Computed values

triclinic Ni6O7 (nickel oxide) (P-1) | r²SCAN+U | splitting between the top valence band and the next same-spin band 0.14 eV
K2CuP2O7 (P-421m) | r2SCAN | splitting between the top valence band and the next same-spin band 0.15 eV
tetragonal Cl4F2IrK2 (I4/mmm) | r2SCAN | splitting between the top valence band and the next same-spin band 0.23 eV
orthorhombic Cr2F2GeO4 (Pnma) | r²SCAN+U | splitting between the top valence band and the next same-spin band 0.00 eV
monoclinic LiSr2Co2N3 (lithium strontium cobalt nitride) (C2/c) | r2SCAN | splitting between the top valence band and the next same-spin band 0.07 eV
C2H8Mn2N2Se2 (Pbca) | r²SCAN+rVV10 | splitting between the top valence band and the next same-spin band 0.00 eV
monoclinic Na2Mn3PuS6 (sodium manganese plutonium sulfide) (C2/m) | r2SCAN | splitting between the top valence band and the next same-spin band 0.05 eV
AlCrSbO6 (P42nm) | r²SCAN+U | splitting between the top valence band and the next same-spin band 0.07 eV
monoclinic MnHfO4 (manganese hafnium oxide) (P2/c) | r²SCAN+U | splitting between the top valence band and the next same-spin band 0.03 eV
cubic NaBa4Am3O12 (sodium barium americium oxide) (Im-3m) | r2SCAN | splitting between the top valence band and the next same-spin band 0.00 eV
triclinic CoF2S6 (P-1) | r²SCAN+rVV10 | splitting between the top valence band and the next same-spin band 0.14 eV
Li4FeO4 (P-1) | r²SCAN+U | splitting between the top valence band and the next same-spin band 0.16 eV
K3CrO4 (Fmm2) | r²SCAN+U | splitting between the top valence band and the next same-spin band 2.29 eV
Li2AgPtCl8 (P-1) | r2SCAN | splitting between the top valence band and the next same-spin band 0.62 eV
trigonal AlUTiO6 (aluminum uranium titanium oxide) (P-31c) | r²SCAN+U | splitting between the top valence band and the next same-spin band 0.63 eV
monoclinic Tl2LaNpS4 (thallium lanthanum neptunium sulfide) (P2/m) | r²SCAN+rVV10 | splitting between the top valence band and the next same-spin band 0.36 eV